Calculated properties

Mg6In2Ga (10-10) in P-62m, #189, 20.8 Å slab / HSEsol+SOC / calculated band gap Eg 0.00 eV